Zn4S2SeTe (Pm, No. 6), ε_[100] = +1.6%, uniaxial / DFT-PBEsol (remark: doubtful) / average high-frequency dielectric constant: 7.171 / n∞ (orientational average): 2.678